With PET-MAD-S 1.6 (machine-learned potential), we obtain for a neutral Ta vacancy in TaTi3C4 (tantalum titanium carbide) (space group Cmmm, #65) (48-atom supercell, referenced to the pure elements) a formation energy E_f of 7.56 eV. With r²SCAN, we obtain for Yb2AgAuIn4 (space group Amm2) a compression modulus of 66 GPa. With PET-OMat-S (machine-learned potential), we obtain for a neutral Cu antisite on the Fe site in Cu2FeSiSe4 (space group Fmm2, #42) (32-atom supercell, referenced to the pure elements) a formation energy E_f of -0.61 eV. With MACE-MPA-0+D3(BJ) (machine-learned potential), we obtain for Lu4SO7 (space group Cm, #8) a maximum zone-centre phonon frequency ω_max of the modelled cell of 846.8 cm-1 and a mixing enthalpy with respect to C2/m LuO2 and C2/m LuS2 of 184.4 meV/atom. Calculations on a Nb substitutional on Zr (site 1 of 2) in ZrCo3B2 (zirconium cobalt boride) (space group R-3m, #166) (1 in every 6 substituted) with HSE yield a substitutional energy of 0.75 eV. Calculations on FeNi5W2 (space group I4/mmm) with MACE-MPA-0 (machine-learned potential) yield a cell volume per atom of 11.9 A^3/atom. With HSE03, we obtain for the (110) surface of Mg-Fe-Rh compound MgFe4Rh5 (space group P4/mmm, #123) (6.3 Å thick film) a net spin moment of 1.85 μ_B/atom. With r²SCAN, we obtain for P substituting for Si (site 13 of 13) in Ge2Si13C (space group Cm) (1 in 39) a substitutional energy of 0.02 eV.